Computed values

r2SCAN+rVV10 gives the (310) surface plane of Nb4Pt4In3Ga (P-43m) a surface energy of 2.48 J/m^2.

r2SCAN predicts that the (01-12) surface plane of Ag3BiCl6 (R-3) has a surface energy of 0.17 J/m^2.

r2SCAN+rVV10 gives the (021) surface plane of Na2Sr5Ca4Sn3O4 (Cmmm) a surface energy of 0.86 J/m^2.

PBEsol gives the (011) surface plane of YZrCu2 (Amm2) a surface energy of 1.51 J/m^2.

r2SCAN+rVV10 gives the (112) surface of Mg5Bi2Se2 (I-42d) (remark: may be polar) a surface energy of 0.63 J/m^2.

r2SCAN predicts that the (110) surface plane of Pt3Pb3Bi4 (P4/m) has a surface energy of 0.47 J/m^2.

r2SCAN gives the (331) surface plane of LiAgAl6 (Fm-3m) a surface energy of 0.85 J/m^2.

r2SCAN gives the (121) surface plane of Ni3CuZn4 (Pmm2) (no spin) a surface energy of 1.65 J/m^2.